1. F_O in amorphous In-Ga-Zn-O (In:Ga:Zn = 1:1:2), O site, original bond lengths 1.83 Å (Ga) and 1.95, 1.97, 2.05 Å (Zn), Fermi energy at the CBM, relative to ½F$_2$ and ½O$_2$: HSE06 (relaxed in HSE06) (remark: a learned potential made the glass; not checked against measurements; one site in one model) formation energy (charge +1) -0.31 eV